Simulation summary

[r2SCAN] LuInCr2O8 (P-3m1) (remark: without LO-TO splitting): highest zone-center phonon frequency = 1030 cm-1
[PBEsol+DMFT] Mo3Pt12Al (P4/mmm), on the lattice of Cr3Pt12Al: largest lasting moment of a d shell in the paramagnet = 0.916 μB, largest instantaneous moment of a d shell = 1.995 μB, mass enhancement of the quasiparticles = 1.317